First-principles data

At the r2SCAN meta-GGA level, AgS2 [Cc, No. 9] shows a stiffness matrix element C46 of -5.8 GPa.
According to r2SCAN meta-GGA, GaNi4V [C2/m, No. 12] has a stiffness matrix element C46 of -12.4 GPa.
At the r²SCAN+rVV10 level, BaGa2Se2S2 [Cccm] shows a stiffness matrix element C11 of 94.1 GPa, a stiffness matrix element C12 of 19.6 GPa, a stiffness matrix element C13 of 16.8 GPa, a stiffness matrix element C22 of 52.8 GPa, a stiffness matrix element C23 of 21.2 GPa and a stiffness matrix element C33 of 52.4 GPa.
At the r2SCAN meta-GGA level, SnMgCu2Se4 [I-4, No. 82] shows a stiffness matrix element C16 of 1.2 GPa.
At the r2SCAN meta-GGA level, MoCa3O6 [C2/m, No. 12] shows a stiffness matrix element C46 of -2.7 GPa.
According to r2SCAN meta-GGA, La6CO5 [C2/m, No. 12] has a stiffness matrix element C11 of 208 GPa, a stiffness matrix element C12 of 78.4 GPa, a stiffness matrix element C13 of 89.2 GPa, a stiffness matrix element C22 of 210 GPa, a stiffness matrix element C23 of 89.2 GPa and a stiffness matrix element C33 of 199 GPa.
At the r2SCAN meta-GGA level, Mg5Rh6Zn [Immm] shows a stiffness matrix element C44 of 84.0 GPa, a stiffness matrix element C55 of 50.3 GPa and a stiffness matrix element C66 of 83.2 GPa.
At the r2SCAN meta-GGA level, AuV2C [R-3m, No. 166] shows a stiffness matrix element C11 of 347 GPa, a stiffness matrix element C12 of 101 GPa, a stiffness matrix element C13 of 145 GPa, a stiffness matrix element C33 of 347 GPa, a stiffness matrix element C44 of 93.7 GPa and a stiffness matrix element C14 of 25.1 GPa.